cubic TaN(100) grown on cubic Cu(111), lattice match 2
functional: r2SCAN+rVV10
work of interfacial separation: 2.27 J m-2
shortest film–substrate distance: 2.18 Å
ΔΦ (film relative to the substrate): -1.83 eV

I4/mmm In(101) on P63/mmc Ti(0001)
functional: r2SCAN+rVV10
work of interfacial separation: 2.71 J m-2
shortest film–substrate distance: 2.69 Å
ΔΦ (film relative to the substrate): -0.674 eV

Fm-3m Ag(111) on P63/mmc MoSe2(0001), fit 2
functional: r2SCAN+rVV10
remark: this method failed a lab check: work of separation
work of interfacial separation: 0.772 J m-2

hexagonal BaAgP(0001) grown on rhombohedral Bi$_{2}$Te$_{2}$Se(0001)
functional: r2SCAN+rVV10
work of interfacial separation: 0.759 J m-2
shortest film–substrate distance: 3.58 Å
interface dipole barrier: -2.16 eV

rhombohedral LiPb(11$\bar{2}$0) grown on rhombohedral Bi$_{4}$Se$_{3}$(0001)
functional: r2SCAN+rVV10
work of interfacial separation: 0.541 J m-2
shortest film–substrate distance: 2.57 Å
ΔΦ (film relative to the substrate): -1.16 eV

monoclinic In$_{2}$Ge$_{2}$O$_{7}$(110) grown on rhombohedral MgPdF$_{6}$(11$\bar{2}$0), lattice match 2
functional: r2SCAN+rVV10
work of interfacial separation: 0.771 J m-2
shortest film–substrate distance: 1.98 Å
interface dipole barrier: -0.0752 eV

Fm-3m Li2Te(110) on P63/mmc InGaO3(10-12)
functional: r2SCAN+rVV10
work of interfacial separation: 1.05 J m-2
shortest film–substrate distance: 1.78 Å
interface dipole barrier: -0.989 eV

tetragonal NbTe$_{4}$(100) grown on cubic TaN(100)
functional: r2SCAN+rVV10
work of interfacial separation: 0.990 J m-2
shortest film–substrate distance: 2.92 Å
ΔΦ (film relative to the substrate): 1.72 eV

orthorhombic Ru$_{5}$Si$_{3}$(010) grown on cubic RbF(100)
functional: r2SCAN+rVV10
remark: this method failed a lab check: work of separation
work of interfacial separation: 0.573 J m-2

orthorhombic TaIrTe$_{4}$(001) grown on hexagonal GdInO$_{3}$(11$\bar{2}$0)
functional: r2SCAN+rVV10
remark: this method failed a lab check: work of separation
work of interfacial separation: 0.556 J m-2

orthorhombic P$_{2}$O$_{5}$(100) grown on cubic BaSnO$_{3}$(110)
functional: r2SCAN+rVV10
work of interfacial separation: 1.25 J m-2
shortest film–substrate distance: 1.51 Å
interface dipole barrier: 1.49 eV

Fd-3m TiW(110) [bcc (110)] on Cc Cu2GeSe3(010), fit 2
functional: r2SCAN+rVV10
remark: this method failed a lab check: work of separation
work of interfacial separation: 2.97 J m-2

cubic Co$_{2}$MnSi(110) grown on tetragonal SnO(001)
functional: r2SCAN+rVV10
remark: this method failed a lab check: work of separation
work of interfacial separation: 1.71 J m-2

Im-3m Mo(110) on C2/m Ga2O3(100)
functional: r2SCAN+rVV10
remark: this method failed a lab check: work of separation
work of interfacial separation: 1.26 J m-2

P-4m2 InGaP2(100) [zincblende (110)] on Fddd Ag2SeO4(011)
functional: r2SCAN+rVV10
work of interfacial separation: 1.21 J m-2
shortest film–substrate distance: 2.20 Å
interface dipole barrier: -0.252 eV

C2/m Al2O3(100) on P4/nmm BiOBr(001)
functional: r2SCAN+rVV10
work of interfacial separation: 0.292 J m-2
shortest film–substrate distance: 3.15 Å
interface dipole barrier: 0.208 eV

I4/mmm Bi2O2Se(112) on Fm-3m LiF(100)
functional: r2SCAN+rVV10
work of interfacial separation: 0.299 J m-2
shortest film–substrate distance: 2.61 Å
interface dipole barrier: 0.286 eV

Fm-3m Al(100) on Pm-3m RuAl(100), fit 2
functional: r2SCAN+rVV10
work of interfacial separation: 6.06 J m-2
shortest film–substrate distance: 2.43 Å
ΔΦ (film relative to the substrate): -0.184 eV

tetragonal Fe$_{2}$B(101) grown on trigonal La$_{2}$O$_{2}$Se(01$\bar{1}$1)
functional: r2SCAN+rVV10
remark: this method failed a lab check: work of separation
work of interfacial separation: 1.70 J m-2

cubic ZrC(100) grown on tetragonal Zr$_{2}$Ni(211)
functional: r2SCAN+rVV10
work of interfacial separation: 2.90 J m-2
shortest film–substrate distance: 1.91 Å
ΔΦ (film relative to the substrate): 0.0805 eV

hexagonal V$_{2}$AlC(0001) grown on cubic BN(110)
functional: r2SCAN+rVV10
remark: this method failed a lab check: work of separation
work of interfacial separation: 3.80 J m-2

Pm-3m ZrIr3(111) on P-3m1 TiSe2(0001)
functional: r2SCAN+rVV10
work of interfacial separation: 1.66 J m-2
shortest film–substrate distance: 2.52 Å
ΔΦ (film relative to the substrate): -0.620 eV

cubic CaF$_{2}$(110) grown on cubic KI(100)
functional: r2SCAN+rVV10
work of interfacial separation: 0.268 J m-2
shortest film–substrate distance: 2.67 Å
interface dipole barrier: -0.476 eV

I4/mmm ZrH2(101) on P63/mmc Nd(0001)
functional: r2SCAN+rVV10
work of interfacial separation: 1.91 J m-2
shortest film–substrate distance: 2.36 Å
ΔΦ (film relative to the substrate): 0.470 eV